First-principles data

Experiment gives GeMg2 (Fm-3m) a smallest direct gap of 1.64 eV (antifluorite, E0 transition at k = 0, tentative assignment, electroreflectance).
Task: estimate the G0W0@r2SCAN result for antifluorite GeMg2 (structure from r2SCAN relaxation).
Answer: theoretical min. direct gap 1.99 eV